Simulation summary

We ran r2SCAN with a full core hole on an O atom (neighbours Zn at 1.93 Å (which has 5 O), In at 2.10 Å (6 O), In at 2.16 Å (5 O), In at 2.21 Å (5 O)) in amorphous In-Ga-Zn oxide (In:Ga:Zn = 3:1:2) (defect-free, quenched sample 3, 1 eV broadening, energy scale calibrated to ZnO's measured peak) (remark: such values missed their lab check; a learned potential made the glass) and found that its leading-edge position of the O K-edge XAS at σ_abs = 0.25 Mb is 531.88 eV, its center of gravity of the O K-edge absorption from 528 to 548 eV is 538.74 eV, its oxygen K-edge absorption peak energy (1st of 4 peaks) is 533.3 eV, its E_peak (O K-edge XAS, 2nd of 4 peaks) is 535.1 eV, its photon energy at the 3rd of 4 O K-edge absorption maxima is 539.4 eV and its O K-edge XANES peak energy (peak 4 of 4) is 544.4 eV.

We ran r2SCAN with half a core hole on an O atom (neighbours Ga at 1.84 Å (which has 4 O), In at 2.08 Å (6 O), In at 2.10 Å (5 O); 2.47 Å from the defect) at an O vacancy (charge 0; the missing O was bonded to 3 In and 1 Ga; nearest metals Ga at 1.7 Å, In at 2.0 Å, In at 2.5 Å, In at 2.7 Å and In at 3.2 Å) in In-Ga-O in the amorphous phase (In:Ga at. ratio 1:1) (broadening width 1 eV, energies corrected to reproduce the experimental peak in ZnO) (remark: such values missed their lab check; a learned potential made the glass; it may ionize in a larger cell) and found that its leading-edge position of the O K-edge XAS at σ_abs = 0.25 Mb is 531.70 eV, its center of gravity of the O K-edge absorption from 528 to 548 eV is 538.58 eV, its oxygen K-edge absorption peak energy (1st of 2 peaks) is 533.2 eV and its E_peak (O K-edge XAS, 2nd of 2 peaks) is 538.1 eV.

We ran r2SCAN with half a core hole on an O atom (neighbours Zn at 2.03 Å (which has 4 O), Zn at 2.11 Å (4 O), In at 2.11 Å (6 O), In at 2.32 Å (6 O)) in amorphous multicomponent oxide with In, Ga and Zn cations in a mole ratio of 1:1:2 (defect-free, melt-quenched sample 4, broadened by 1 eV, energy scale aligned to the experimental peak of ZnO) (remark: such values missed their lab check; a learned potential made the glass) and found that its leading-edge position of the O K-edge XAS at σ_abs = 0.25 Mb is 531.32 eV, its center of gravity of the O K-edge absorption from 528 to 548 eV is 538.27 eV, its oxygen K-edge absorption peak energy (1st of 4 peaks) is 533.4 eV, its E_peak (O K-edge XAS, 2nd of 4 peaks) is 537.1 eV, its photon energy at the 3rd of 4 O K-edge absorption maxima is 539.7 eV and its O K-edge XANES peak energy (peak 4 of 4) is 545.2 eV.

We ran r2SCAN with a full core hole on an O atom (neighbours In at 2.13 Å (which has 6 O), In at 2.15 Å (5 O), In at 2.18 Å (6 O), In at 2.43 Å (5 O); 3.04 Å from the defect) at an O vacancy (charge +2; the missing O was bonded to 3 In; nearest metals In at 2.1 Å, In at 2.5 Å, In at 3.3 Å, In at 3.4 Å and In at 3.5 Å) in In2O3 in the amorphous state (broadening width 1 eV, energies corrected to reproduce the experimental peak in ZnO) (remark: such values missed their lab check; a learned potential made the glass; includes a lasting rearrangement of the glass) and found that its leading-edge position of the O K-edge XAS at σ_abs = 0.25 Mb is 530.91 eV, its center of gravity of the O K-edge absorption from 528 to 548 eV is 538.14 eV, its oxygen K-edge absorption peak energy (1st of 3 peaks) is 533.2 eV, its E_peak (O K-edge XAS, 2nd of 3 peaks) is 538.1 eV and its photon energy at the 3rd of 3 O K-edge absorption maxima is 546.6 eV.

When an O atom (neighbours Zn at 1.96 Å (which has 4 O), In at 2.10 Å (6 O), In at 2.12 Å (5 O), In at 2.30 Å (6 O)) in amorphous In-Ga-Zn oxide (In:Ga:Zn = 2:1:1) (defect-free, quenched sample 4, 1 eV broadening, energy scale calibrated to ZnO's measured peak) is calculated with r2SCAN with a full core hole (remark: such values missed their lab check; a learned potential made the glass), the leading-edge position of the O K-edge XAS at σ_abs = 0.25 Mb is 531.87 eV, the center of gravity of the O K-edge absorption from 528 to 548 eV is 538.59 eV, the oxygen K-edge absorption peak energy (1st of 2 peaks) is 533.4 eV and the E_peak (O K-edge XAS, 2nd of 2 peaks) is 537.6 eV.

When the mean spectrum of 8 random O atoms in amorphous InGaZnO4 (defect-free, quenched sample 3, 1 eV broadening, energy scale calibrated to ZnO's measured peak) is calculated with r2SCAN with a full core hole (remark: such values missed their lab check; a learned potential made the glass), the leading-edge position of the O K-edge XAS at σ_abs = 0.25 Mb is 532.09 eV, the center of gravity of the O K-edge absorption from 528 to 548 eV is 538.57 eV, the oxygen K-edge absorption peak energy (1st of 2 peaks) is 534.5 eV and the E_peak (O K-edge XAS, 2nd of 2 peaks) is 537.9 eV.

We ran r2SCAN with half a core hole on an O atom (neighbours Ga at 1.81 Å (which has 4 O), In at 2.12 Å (5 O), In at 2.16 Å (5 O); 3.39 Å from the defect) at an O vacancy (charge 0; the missing O was bonded to 4 In; nearest metals In at 1.9 Å, In at 2.1 Å, In at 2.3 Å, In at 3.0 Å and Ga at 3.2 Å) in In-Ga-O in the amorphous phase (In:Ga at. ratio 3:1) (broadening width 1 eV, energies corrected to reproduce the experimental peak in ZnO) (remark: such values missed their lab check; a learned potential made the glass; it may ionize in a larger cell) and found that its leading-edge position of the O K-edge XAS at σ_abs = 0.25 Mb is 531.73 eV, its center of gravity of the O K-edge absorption from 528 to 548 eV is 538.71 eV, its oxygen K-edge absorption peak energy (1st of 2 peaks) is 534.4 eV and its E_peak (O K-edge XAS, 2nd of 2 peaks) is 546.2 eV.

We ran r2SCAN with a full core hole on the O atom (of those within 4 Å) whose 1s level changes most at an O vacancy (charge +2) in amorphous multicomponent oxide with In, Ga and Zn cations in a mole ratio of 1:3:2 (remark: such values missed their lab check; a learned potential made the glass; some sites include a lasting rearrangement of the glass) and found that its photon energy at which the O K-edge absorption cross-section rises to 0.25 Mb (mean of 16 sites, 1 eV broadening, calibrated on the experimental ZnO peak) is 532.18 eV, its 16-site minimum of the O K-shell photoabsorption threshold Eth (0.25 Mb crossing, 1 eV smearing, calibrated to the experimental ZnO peak position) is 531.46 eV, its O K-edge XANES onset energy (maximum across 16 sites, 0.25 Mb cross-section criterion, 1 eV broadening, energy scale aligned with the measured ZnO peak) is 532.90 eV, its SD (1σ) of the O K-edge XANES onset energy over 16 sites is 0.43 eV, its mean O K-edge leading-edge position at 0.25 Mb for the 5 sites with 2 Ga and 1 Zn in the first coordination shell (1 eV broadening, calibrated to the experimental ZnO peak position) is 531.99 eV and its O K-edge onset for O bonded to 3 Ga (σ = 0.25 Mb, 1 eV broadening, calibrated to expt. ZnO peak, avg. of 3 sites) is 532.41 eV.

When an O atom (neighbours Zn at 1.93 Å (which has 4 O), Zn at 2.06 Å (4 O), Zn at 2.07 Å (4 O), In at 2.18 Å (5 O); 2.58 Å from the defect) at an O vacancy (charge +2; the missing O was bonded to 2 In and 2 Zn; nearest metals In at 2.2 Å, Zn at 2.3 Å, Zn at 2.4 Å, In at 2.5 Å and In at 3.4 Å) in amorphous multicomponent oxide with In, Ga and Zn cations in a mole ratio of 4:2:3 (broadening width 1 eV, energies corrected to reproduce the experimental peak in ZnO) is calculated with r2SCAN with half a core hole (remark: such values missed their lab check; a learned potential made the glass), the leading-edge position of the O K-edge XAS at σ_abs = 0.25 Mb is 531.40 eV, the center of gravity of the O K-edge absorption from 528 to 548 eV is 538.63 eV, the oxygen K-edge absorption peak energy (1st of 3 peaks) is 534.9 eV, the E_peak (O K-edge XAS, 2nd of 3 peaks) is 536.8 eV and the photon energy at the 3rd of 3 O K-edge absorption maxima is 539.5 eV.

When an O atom (of a hydroxyl; neighbours Zn at 2.08 Å (which has 4 O), In at 2.18 Å (5 O), In at 2.35 Å (6 O); H at 0.985 Å; 0.99 Å from the defect) at interstitial H (charge +1; as a hydroxyl; nearest metals In at 2.5 Å, In at 2.7 Å, Zn at 2.7 Å, In at 2.9 Å and In at 3.1 Å) in amorphous In-Ga-Zn oxide (In:Ga:Zn = 10:1:1) (1 eV broadening, energy scale calibrated to ZnO's measured peak) is calculated with r2SCAN with half a core hole (remark: such values missed their lab check; a learned potential made the glass), the leading-edge position of the O K-edge XAS at σ_abs = 0.25 Mb is 533.75 eV, the center of gravity of the O K-edge absorption from 528 to 548 eV is 539.80 eV, the oxygen K-edge absorption peak energy (1st of 2 peaks) is 538.3 eV and the E_peak (O K-edge XAS, 2nd of 2 peaks) is 541.2 eV.

When an O atom (neighbours Zn at 1.94 Å (which has 4 O), Zn at 2.02 Å (5 O), Zn at 2.03 Å (4 O), Zn at 2.07 Å (4 O)) in amorphous In-Zn oxide (In:Zn = 1:3) (defect-free, quenched sample 2, 1 eV broadening, energy scale calibrated to ZnO's measured peak) is calculated with r2SCAN with a full core hole (remark: such values missed their lab check; a learned potential made the glass), the leading-edge position of the O K-edge XAS at σ_abs = 0.25 Mb is 532.11 eV, the center of gravity of the O K-edge absorption from 528 to 548 eV is 538.59 eV, the oxygen K-edge absorption peak energy (1st of 3 peaks) is 534.0 eV, the E_peak (O K-edge XAS, 2nd of 3 peaks) is 542.3 eV and the photon energy at the 3rd of 3 O K-edge absorption maxima is 546.9 eV.

We ran LAK with a full core hole on r2SCAN geometries on an O atom (neighbours Zn at 2.08 Å (which has 4 O), In at 2.09 Å (6 O), In at 2.11 Å (5 O), In at 2.21 Å (6 O)) in amorphous multicomponent oxide with In, Ga and Zn cations in a mole ratio of 4:1:1 (defect-free, melt-quenched sample 3, broadened by 1 eV, energy scale aligned to the experimental peak of ZnO) (remark: such values missed their lab check; a learned potential made the glass) and found that its leading-edge position of the O K-edge XAS at σ_abs = 0.25 Mb is 531.89 eV, its center of gravity of the O K-edge absorption from 528 to 548 eV is 538.40 eV, its oxygen K-edge absorption peak energy (1st of 3 peaks) is 533.4 eV, its E_peak (O K-edge XAS, 2nd of 3 peaks) is 536.8 eV and its photon energy at the 3rd of 3 O K-edge absorption maxima is 539.4 eV.

We ran LAK with a full core hole on r2SCAN geometries on an O atom (neighbours Ga at 1.88 Å (which has 4 O), In at 2.13 Å (5 O), In at 2.20 Å (5 O), In at 2.59 Å (4 O); 2.74 Å from the defect) at an O vacancy (charge 0; the missing O was bonded to 2 In and 1 Zn; nearest metals In at 2.0 Å, Zn at 2.1 Å, In at 2.6 Å, In at 2.7 Å and Ga at 3.4 Å) in amorphous multicomponent oxide with In, Ga and Zn cations in a mole ratio of 3:1:1 (broadening width 1 eV, energies corrected to reproduce the experimental peak in ZnO) (remark: such values missed their lab check; a learned potential made the glass; it may ionize in a larger cell) and found that its leading-edge position of the O K-edge XAS at σ_abs = 0.25 Mb is 531.61 eV, its center of gravity of the O K-edge absorption from 528 to 548 eV is 538.02 eV, its oxygen K-edge absorption peak energy (1st of 3 peaks) is 534.6 eV, its E_peak (O K-edge XAS, 2nd of 3 peaks) is 538.2 eV and its photon energy at the 3rd of 3 O K-edge absorption maxima is 545.6 eV.

We ran r2SCAN with half a core hole on the O atom (of those within 4 Å) whose 1s level changes most at an O vacancy (charge +2) in amorphous multicomponent oxide with In, Ga and Zn cations in a mole ratio of 2:1:2 (remark: such values missed their lab check; a learned potential made the glass; some sites include a lasting rearrangement of the glass) and found that its photon energy at which the O K-edge absorption cross-section rises to 0.25 Mb (mean of 16 sites, 1 eV broadening, calibrated on the experimental ZnO peak) is 531.47 eV, its 16-site minimum of the O K-shell photoabsorption threshold Eth (0.25 Mb crossing, 1 eV smearing, calibrated to the experimental ZnO peak position) is 530.07 eV, its O K-edge XANES onset energy (maximum across 16 sites, 0.25 Mb cross-section criterion, 1 eV broadening, energy scale aligned with the measured ZnO peak) is 532.50 eV, its SD (1σ) of the O K-edge XANES onset energy over 16 sites is 0.63 eV, its site-averaged O K-edge XANES centroid (16 sites, range 528–548 eV, broadening 1 eV, aligned to the experimental ZnO peak) is 538.60 eV and its min E_centroid across 16 sites for O K-edge XAS (528–548 eV, 1 eV broadening, calibrated on the measured ZnO peak) is 538.17 eV.

When an O atom (neighbours In at 2.15 Å (which has 6 O), In at 2.19 Å (6 O), In at 2.36 Å (6 O), Zn at 2.39 Å (5 O)) in amorphous multicomponent oxide with In, Ga and Zn cations in a mole ratio of 1:1:4 (defect-free, melt-quenched sample 4, broadened by 1 eV, energy scale aligned to the experimental peak of ZnO) is calculated with r2SCAN with half a core hole (remark: such values missed their lab check; a learned potential made the glass), the leading-edge position of the O K-edge XAS at σ_abs = 0.25 Mb is 531.08 eV, the center of gravity of the O K-edge absorption from 528 to 548 eV is 537.53 eV, the oxygen K-edge absorption peak energy (1st of 2 peaks) is 532.9 eV and the E_peak (O K-edge XAS, 2nd of 2 peaks) is 536.5 eV.

We ran r2SCAN with half a core hole on an O atom (of a hydroxyl; neighbours Ga at 1.91 Å (which has 5 O), Zn at 2.08 Å (5 O); H at 0.971 Å; 0.97 Å from the defect) at interstitial H (charge +1; as a hydroxyl; nearest metals Ga at 2.4 Å, Zn at 2.5 Å, Ga at 2.5 Å, Ga at 2.8 Å and In at 2.9 Å) in amorphous In-Ga-Zn oxide (In:Ga:Zn = 2:2:1) (1 eV broadening, energy scale calibrated to ZnO's measured peak) (remark: such values missed their lab check; a learned potential made the glass; includes a lasting rearrangement of the glass) and found that its leading-edge position of the O K-edge XAS at σ_abs = 0.25 Mb is 533.97 eV, its center of gravity of the O K-edge absorption from 528 to 548 eV is 540.48 eV, its oxygen K-edge absorption peak energy (1st of 4 peaks) is 537.5 eV, its E_peak (O K-edge XAS, 2nd of 4 peaks) is 540.7 eV, its photon energy at the 3rd of 4 O K-edge absorption maxima is 542.8 eV and its O K-edge XANES peak energy (peak 4 of 4) is 546.8 eV.

When an O atom (neighbours Ga at 1.83 Å (which has 4 O), Ga at 1.83 Å (4 O), Ga at 2.02 Å (6 O)) in Ga2O3 in the amorphous state (defect-free, melt-quenched sample 1, broadened by 1 eV, energy scale aligned to the experimental peak of ZnO) is calculated with LAK with a full core hole on r2SCAN geometries (remark: such values missed their lab check; a learned potential made the glass), the leading-edge position of the O K-edge XAS at σ_abs = 0.25 Mb is 532.60 eV, the center of gravity of the O K-edge absorption from 528 to 548 eV is 538.95 eV, the oxygen K-edge absorption peak energy (1st of 4 peaks) is 534.8 eV, the E_peak (O K-edge XAS, 2nd of 4 peaks) is 536.6 eV, the photon energy at the 3rd of 4 O K-edge absorption maxima is 539.4 eV and the O K-edge XANES peak energy (peak 4 of 4) is 545.5 eV.

We ran r2SCAN with a full core hole on an O atom (neighbours Zn at 1.93 Å (which has 4 O), In at 2.08 Å (5 O), Zn at 2.12 Å (4 O), In at 2.24 Å (6 O); 2.93 Å from the defect) at an O vacancy (charge +2; the missing O was bonded to 1 In and 3 Zn; nearest metals Zn at 2.3 Å, Zn at 2.3 Å, Zn at 2.5 Å, In at 2.5 Å and Zn at 3.0 Å) in In-Zn-O in the amorphous phase (In:Zn at. ratio 1:1) (broadening width 1 eV, energies corrected to reproduce the experimental peak in ZnO) (remark: such values missed their lab check; a learned potential made the glass) and found that its leading-edge position of the O K-edge XAS at σ_abs = 0.25 Mb is 531.39 eV, its center of gravity of the O K-edge absorption from 528 to 548 eV is 538.61 eV, its oxygen K-edge absorption peak energy (1st of 3 peaks) is 534.4 eV, its E_peak (O K-edge XAS, 2nd of 3 peaks) is 537.6 eV and its photon energy at the 3rd of 3 O K-edge absorption maxima is 541.4 eV.

We ran r2SCAN with a full core hole on an O atom (neighbours In at 2.07 Å (which has 5 O), In at 2.12 Å (6 O), In at 2.23 Å (5 O), In at 2.28 Å (5 O); 2.43 Å from the defect) at an O vacancy (charge +2; the missing O was bonded to 3 In; nearest metals In at 2.1 Å, In at 2.4 Å, In at 2.5 Å, Ga at 3.1 Å and Zn at 3.5 Å) in amorphous multicomponent oxide with In, Ga and Zn cations in a mole ratio of 5:1:3 (broadening width 1 eV, energies corrected to reproduce the experimental peak in ZnO) (remark: such values missed their lab check; a learned potential made the glass) and found that its leading-edge position of the O K-edge XAS at σ_abs = 0.25 Mb is 531.52 eV, its center of gravity of the O K-edge absorption from 528 to 548 eV is 538.74 eV, its oxygen K-edge absorption peak energy (1st of 4 peaks) is 532.8 eV, its E_peak (O K-edge XAS, 2nd of 4 peaks) is 535.3 eV, its photon energy at the 3rd of 4 O K-edge absorption maxima is 537.5 eV and its O K-edge XANES peak energy (peak 4 of 4) is 546.9 eV.